Formula, Space group, Case, Theory, ¹⁷O nuclear quadrupole coupling e²Qq/h [MHz], Spin-up minus spin-down electron count in the atom's Voronoi cell [electrons]
α-quartz SiO2, P3221, "Hf on Si's site next to interstitial Cu, charge +2, spin 1/2, about C1 symmetry, nucleus: O with 2 Si at 1.62 to 1.65 Å, 2.61 Å from the atom with the most spin", r2SCAN on HSE06 geometries, -4.64, 0.016